Calculated properties

Si2H6 adsorbed on the Si-terminated NbSi2(10-12) surface pre-covered by 5.2 I nm⁻², periodic surface cell of 1.53 square nanometres / rev-vdW-DF2 (remark: the surface itself rearranges; an adsorbed state may be short-lived) / Bader charge on the adsorbate (net) -0.04 e / adsorbate-induced work function change -0.04 eV / maximum harmonic vibrational wavenumber of the adsorbate 2158 1/cm
atomic Cl adsorbed on bare TiN(111), ending in Ti, θ = 1.08 nm⁻² / RPBE (remark: the same calculation in r2SCAN+rVV10 missed its lab check; the slab's magnetism is unchecked) / E_ads (negative for stable adsorption) -4.75 eV / adsorption energy with respect to 1/2 Cl2(g) -3.46 eV
amorphous In-Ga-Zn oxide (In:Ga:Zn = 1:3:2), Ga atom (with a share of the trapped electrons; neighbours O at 1.87, 1.98 and 1.99 Å; nearest metal Ga at 2.53 Å; 1.4 Å from the defect) at an O vacancy (charge 0; the missing O was bonded to 3 Ga; nearest metals Ga at 1.4 Å, Ga at 1.6 Å, Ga at 3.3 Å, Zn at 3.3 Å and Zn at 3.3 Å) / HSE06 on r2SCAN geometries (remark: such values missed their lab check; a learned potential made the glass) / quadrupole interaction constant C_Q of the ⁷¹Ga nucleus -26.9 MHz / electric field gradient asymmetry parameter 0.45
amorphous SiO2 with 4.1 OH/nm², MoCl5 adsorbed on a full inhibitor layer of acetic acid (bound by AcOH + OH* → C2H3O2* + H2O; 3.4 per nm²), 1.45 nm² periodic slab model / transition-state theory on HSE06-D3(BJ)//r2SCAN+rVV10 (remark: not checked against measurements; one patch of a glass that a learned potential made; the slab has a lower form; with estimated vibrations) / Arrhenius activation energy of molecular desorption at 400 °C 1.10 eV / log10 of the molecular desorption rate constant in s⁻¹ at 250 °C 6.9 / log10 of the molecular desorption rate constant in s⁻¹ at 400 °C 9.3 / log10 of the molecular desorption rate constant in s⁻¹ at 550 °C 10.8
antiparallel-stacked SnSe2 bilayer in the AbC AcB configuration, stacking sequence read from the bottom up, capital letters denote anions / DFT-LDA (remark: not checked against measurements) / interlayer distance between facing atomic planes 2.707 Å / electrostatic potential difference (vacuum above minus vacuum below) 38.9 mV / interlayer shear phonon frequency with the layers treated as rigid 21.6 1/cm / LB mode frequency (rigid-layer approximation) 31.2 1/cm / difference in mean electrostatic potential at the atomic sites (upper layer minus lower) 45.7 mV
amorphous Si3N4 with surface densities of 4.3 NH2 and 4.3 NH per nm², reaction N-H* + SiMe2(NMe2)2 → N-SiMe2(NMe2)* + HNMe2 (SiMe2(NMe2)2 = bis(dimethylamino)dimethylsilane), 1.16 nm² surface unit cell, gas-phase pressure of 10 Pa / transition-state theory on optB88-vdW//r2SCAN+rVV10 (remark: not checked against measurements; its edge-sharing tetrahedra may be unusually reactive; one patch of a glass that a learned potential made; the slab has a lower form) / log10 of the first-order rate constant for desorption of the gaseous product in s⁻¹ at 250 °C 12.3
Hf single atom + V_S(top) + V_S(bottom), nearest pair, in free-standing 1T-SnS2 monolayer / r2SCAN+rVV10 (remark: not checked against measurements; a trap on the path costs more to leave) / out-of-plane migration barrier through the layer from the landing site 1.74 eV
alpha-Al2O3, substitutional P on the Al site, total spin moment of 1 μB in the +1 charge state and 0 μB in the 0 charge state / HSE (remark: one charge is never the lowest (negative U); such barriers missed their lab check, and real ones can be far lower) / classical electron capture barrier at charge +1 from the configuration coordinate diagram 0.50 eV / non-radiative electron-capture barrier by Marcus theory, starting from charge state +1 0.54 eV / E_b,p (classical, CC diagram, q = 0 before capture) 1.49 eV / Marcus barrier for hole capture in charge state 0 0.96 eV
F atom transfer from adsorbed SiCl2F2 to the Si-terminated Mo3Si(110) surface, leaving SiCl2F* / optB88-vdW//rev-vdW-DF2 (remark: the same calculation in rev-vdW-DF2 missed its lab check; DFT didn't follow the whole path) / activation barrier relative to the adsorbed reactant 0.36 eV / transition-state energy relative to the gas-phase reactant -0.08 eV
4H-SiC, interstitial Fe atom, 4H polytype, neutral charge state, 2 unpaired electrons, directionally averaged / r2SCAN + T-matrix and Boltzmann transport (remark: this method missed its lab check; leaves out scattering by the defect's spin or reorientation; rough, as an atom is too loosely held to be harmonic) / defect density required to reduce the lattice thermal conductivity by 10% at 300 K 1.7e+18 cm^-3 / defect density required to reduce the lattice thermal conductivity by 50% at 300 K 3.5e+19 cm^-3
CH3CHCH2 adsorbed on Si-terminated tetragonal MoSi2(112) / r2SCAN+rVV10//rev-vdW-DF2 (remark: the same calculation in rev-vdW-DF2 missed its lab check on binding energies) / harmonic Gibbs free energy of adsorption at 10 Pa and 200 °C -0.09 eV / harmonic Gibbs free energy of adsorption at 10 Pa and 300 °C 0.19 eV / harmonic Gibbs free energy of adsorption at 10 Pa and 400 °C 0.46 eV
low-density amorphous structure of InGaZnO4 at 5.53 grams per cubic centimetre, O atom (bonded to 1 In and 2 Zn at 1.91 to 2.05 Å), no defects, quench #3 / LAK on r2SCAN geometries (remark: such values missed their lab check; a learned potential made the glass) / nuclear quadrupole coupling constant C_Q of ¹⁷O 4.65 MHz
gaseous OsO, name: osmium monoxide / PBE0-D3(BJ)//ωB97X-D3(BJ) (remark: not checked against measurements) / anion VDE 1.97 eV
Ru(0001) at a terrace loading of 1.0 O/nm², etch step *RuO3 + *O → RuO4(g) (the Ru is an adatom, and takes O from the terrace), in-plane supercell area: 1.01 nm2 / RPBE//r2SCAN+rVV10 (remark: not checked against measurements; a higher saddle may lie on the way; the saddle may be that of another motion) / E_a 0.95 eV / largest cumulative energy rise from any state to a later one on the reaction and desorption pathway 3.70 eV
gaseous tetraethoxygermane (Ge(OEt)4), Ge atom (bonded to 4 O), isolated molecule / HSE06 ΔSCF on r2SCAN+rVV10 geometries (remark: a 3p hole stands in for the 3d one) / vacuum-referenced Ge 3d5/2 core-level binding energy calibrated against one experimental peak 37.22 eV / Ge 3d5/2 CLS relative to Ge coordinated to 4 H in an isolated GeH4 molecule 0.37 eV
gas-phase dissociative ionization e⁻ + GaCl2(OMe) → GaCl(OMe) + Cl⁺ + 2 e⁻ / CCSD(T)//ωB97X-D3(BJ) (remark: not checked against measurements) / thermodynamic threshold (T = 0 K) 17.16 eV
the gas-phase dissociation LaCl3(NH3) → LaCl2(NH3) + Cl / ωB97M-V//ωB97X-D3(BJ) (remark: not checked against measurements) / bond strength (BDE, 0 K) 5.67 eV
amorphous In-Ga-O with In:Ga = 3:1, O atom (bonded to 3 In at 2.14 to 2.18 Å), no defects, quench #4 / HSE06 on r2SCAN geometries (remark: such values missed their lab check; a learned potential made the glass) / nuclear quadrupole coupling constant C_Q of ¹⁷O 5.18 MHz
adsorbate-free Si0.5Ge0.5(100) with p(2×2) dimer buckling, recoil ejection of Ge from the surface, kick along the outward normal to the Ge atom, which has 1 Ge-Ge and 2 Ge-Si bonds to the surface and lies 0.01 Å below the highest atom, 1.22 nm² cell at 0 K, one trajectory after a recoil of 7.778 eV / r2SCAN molecular dynamics / kinetic energy of Ge along the surface normal at t = 130.33 fs 0.80 eV / kinetic energy of Ge along the surface normal at t = 170.08 fs 0.43 eV
Re2Al (space group I4/mmm), Al self-interstitial / PBEsol + transition-state theory with r2SCAN vibrations (remark: the same calculation in r2SCAN missed its lab check on diffusion in compounds; a lower path may exist) / lg D of the migrating defect in the [001] direction (c axis), D in cm² s⁻¹, 300 °C -11.8
gas-phase reaction Mo2O4Cl4 → 2 MoO2Cl2 / PBE0-D3(BJ) (remark: not checked against measurements) / reaction enthalpy for dissociation at 298 K 23.9 kJ mol⁻¹ / molar reaction entropy at 298 K, 1 bar 167 J/(mol K)
AlN, N monovacancy adjacent to substitutional O on the N site, lowest formation energy configuration for each q / DD-r2SCAN (remark: not checked against measurements) / lowest eigenvalue of the elastic dipole tensor in charge state 0 (positive for lattice expansion) -6.8 eV / median of the three elastic dipole tensor eigenvalues for the defect with charge 0 (positive when the crystal tends to expand) -3.9 eV / largest eigenvalue of the defect force-dipole tensor at charge 0 (positive when the defect expands the lattice) 9.3 eV
Al(CH3)2 adsorbed on the Cp-precovered, Al/Ni-terminated NiAl(110) surface (2.4 Cp/nm²), periodic surface cell of 1.64 square nanometres / rev-vdW-DF2 (remark: this method missed its lab check on clean surfaces; the search may have missed a lower arrangement of the layer; the clean surface's cell may differ in width) / E_ads − E_ads(clean surface), positive if weaker 0.04 eV
a shorted capacitor of wurtzite ZnO (0001) between Pt(111) electrodes, 8 cation planes thick, fcc Pt strained to fit the film, abrupt single-domain model / PBEsol on r2SCAN+rVV10 geometries (remark: the same calculation in r2SCAN+rVV10 missed its lab check; carriers spilled into the film in r2SCAN+rVV10, so barriers and fields reflect a pinned band edge, not the interface; includes any change in the interface's bonding) / Δφ_Bn on switching P from pointing toward the electrode to pointing away from it -0.59 eV
bare Cu(111), C atom (in CCl2; bonded to 2 Cl) of reacted CCl4 (split into CCl2 (on Cu) and 2 × Cl (on Cu)), coverage 1.14 per nm² / r2SCAN ΔSCF on r2SCAN+rVV10 geometries (remark: not checked against measurements; other products may be lower) / C 1s CLS relative to C coordinated to 4 Cl in an isolated CCl4 molecule, with the pre-adsorption surface work function added -7.76 eV / initial-state C 1s CLS vs C bonded to 4 Cl in CCl4(g), after adding Φ of the adsorbate-free surface -2.92 eV / core-hole relaxation component of the carbon 1s binding energy shift relative to C bonded to 4 Cl in an isolated CCl4 molecule, vacuum-aligned by adding the work function of the adsorbate-free slab -4.84 eV
homogeneous gas reaction GeH4 + H → GeH3 + H2 (abstraction by H) / PBE0-D3(BJ)//ωB97X-D3(BJ) (remark: the same calculation in ωB97M-V missed its lab check on activation energies) / enthalpy of activation at 298 K (doublet pathway, from separated reactants) -2.0 kJ mol⁻¹
GaAl7N8 (space group Cm), Zr on Al's site, an ordered alloy, on the 4b site with 4 N neighbours at a mean 1.89 Å, in the growth that favours it most, with chemical potentials relative to the elements of -2.88 eV for Zr and -2.23 eV for Al / r2SCAN with HSE06 band edges (remark: not checked against measurements) / defect formation energy ΔH_D,q (q = +1, E_F = E_V) -1.17 eV / defect formation energy ΔH_D,q (q = -1, E_F = E_V) 8.69 eV / defect formation energy ΔH_D,q (q = -2, E_F = E_V) 13.88 eV / defect formation energy at mid-gap 1.44 eV
gaseous Hf(iPr)(OMe)3 / PBE0-D3(BJ) / interatomic distance between the central hafnium atom and the carbon atom of the ligand 2.228 Å / interatomic distance between the central hafnium atom and the oxygen atom of the ligand 1.912 Å / IAO charge on the central Hf 1.51 e / net Bader charge on the Hf center 2.54 e
amorphous HfO2 with 6.7 OH/nm², reaction C4H10O3P* + H2O → BuPO3H2 + OH* at a full inhibitor layer of butylphosphonic acid (bound by BuPO3H2 + OH* → PC4H10O3* + H2O; 3.3 per nm²), 1.19 nm² surface unit cell, gas-phase pressure of 10 Pa / transition-state theory on rev-vdW-DF2//r2SCAN+rVV10 (remark: r2SCAN+rVV10 missed its lab check on layers' densities and losses; one patch of a glass that a learned potential made) / E_a,des of the gaseous product at 250 °C (Arrhenius) 1.92 eV / log10 of the first-order rate constant for desorption of the gaseous product in s⁻¹ at 250 °C 2.9
Sc(acac)2 adsorbed on Sc/Si-terminated ScSi(010) (axes c < a < b), acac: acetylacetonate / optB88-vdW//rev-vdW-DF2 (remark: the same calculation in rev-vdW-DF2 missed its lab check; the program warned about an electronic state) / energy of formation from Sc(s), CH4(g), H2O(g) and H2(g) 0.93 eV
a-Al2SiO5, reaction Si-O + H2O → Si-OH + H-O of one molecule with one Si-O bond, attack on Si bonded to 4 O, cleaving one typical 1.61 Å bond to O that bridges 2 Si at 144° / PBE0-D3(BJ) on r2SCAN+rVV10 geometries (remark: barely checked against measurements; a learned potential made the glass; other bonds change too; probably about 0.2 eV too low, to judge by coupled cluster on molecules; the search is unsure in glasses with a metal; the highest of 2 saddles; a higher saddle may lie on the way) / transition-state energy relative to the gas-phase molecule and pristine glass 1.35 eV
P substituting for Al at the Σ9 (221)[1-10] symmetric tilt grain boundary in CsCl-type RuAl, substituting on the most open Al site, one solute atom per 0.80 nm² / r²SCAN (remark: not checked against measurements) / ΔE_seg from a substitutional site in bulk RuAl (negative = attractive) 0.42 eV